formula, theory, Eckart tunnelling correction κ for the highest-energy TS at 100 °C, Eckart tunnelling correction κ for the highest-energy TS at 200 °C, Eckart tunnelling correction κ for the highest-energy TS at 300 °C, Eckart tunnelling correction κ for the highest-energy TS at 400 °C
gas-phase formation of MoO(NH2NH)Cl2 and HCl from MoOCl3 and N2H4 by protonolysis, ωB97M-V//ωB97X-D3(BJ), 1, 1, 1, 1
gas-phase CpH elimination CpRh(C2H4)2 + HBr → Rh(C2H4)2Br + HCp, ωB97M-V//ωB97X-D3(BJ), 1.1, 1, 1, 1